Simulation summary

crystal, symmetry, functional, formation energy from the elements [eV atom⁻¹], experimental value
CaBiGe(OH)Se3, C2/m, r2SCAN+rVV10, -1.04, -
Zn₃Ge₇P₆, P4̄2m, r2SCAN, -0.20, -
L21 Fe₂ZrSi, -, r2SCAN, -0.27, -
RbTaMoSeS₃, Pmm2, r2SCAN+rVV10, -1.21, -
YAs, P6₃/mmc, r2SCAN+rVV10, -1.55, "YAs (NaCl structure, Fm-3m): formation enthalpy = -77.4 kcal/mol"
BaSc₂OTe₂, P4/mmm, r2SCAN, -2.09, -
anti-CdI2-type Ti₂O, -, r2SCAN, -1.98, -
Ba₄Mn₄CrO₃(PO₄)(P₂O₇)₃, P1, r2SCAN+U, -2.73, -
InTh3Te2, Cmcm, r2SCAN+rVV10, -0.97, -
NaZr₈TaC₈Sb₂, P3m1, r2SCAN, -0.89, -
Hf₂Os₃Ga₂, I4/mmm, r2SCAN, -0.56, -
Ba₄NiO₅, Immm, r2SCAN, -2.46, -
K2Sc3Zr6O6N6, Cm, r2SCAN, -2.55, -
PtZn₁₅Sn₈Si₈P₃₂, P4̄, r2SCAN, -0.32, -
LiTi5O4, P63/mmc, r2SCAN+rVV10, -2.35, -
Sr16HgHf7O32, P2/m, r2SCAN, -3.22, -